Calculated properties

At the revTPSS level, cubic As6 Pd1 Tc1 (Pn-3, no. 201) shows a formation energy from the elements of -0.16 eV atom⁻¹.
According to r²SCAN, tetragonal Co1 Fe2 (I4/mmm, no. 139) has a formation energy from the elements of -0.17 eV atom⁻¹.
At the r²SCAN+U level, monoclinic O4 Rh1 V1 (P2_1, no. 4) (nonmagnetic calculation) shows a formation energy from the elements of -1.74 eV atom⁻¹.
At the r²SCAN level, cubic Ga3 Pt3 Si4 (Im-3m, no. 229) shows a formation energy from the elements of -0.47 eV atom⁻¹.
At the HSE06 level, vaterite-type YBO3 (C2/c, no. 15) shows a formation energy from the elements of -3.27 eV atom⁻¹.
According to r²SCAN, monoclinic La1 Na1 O6 Pt2 (P2_1/m, no. 11) has a formation energy from the elements of -1.60 eV atom⁻¹.
At the r²SCAN+U level, orthorhombic B1 Cu3 K4 O5 (Pmmn, no. 59) shows a formation energy from the elements of -1.53 eV atom⁻¹.
At the r²SCAN level, cubic B6 Mg4 O12 S1 (I-43m, no. 217) shows a formation energy from the elements of -2.67 eV atom⁻¹.
According to HSE06, cubic Pt1 S1 Se1 (F-43m, no. 216) has a formation energy from the elements of -0.46 eV atom⁻¹.
At the revTPSS level, hexagonal Mn1 Se2 Zr1 (P-6m2, no. 187) shows a formation energy from the elements of -0.91 eV atom⁻¹.
At the r²SCAN level, monoclinic Ag3 Cu1 Mg4 Sb4 (Cc, no. 9) shows a formation energy from the elements of -0.26 eV atom⁻¹.
According to r²SCAN+rVV10, AgGeO(AsO4) (Pna21) has a formation energy from the elements of -1.32 eV atom⁻¹.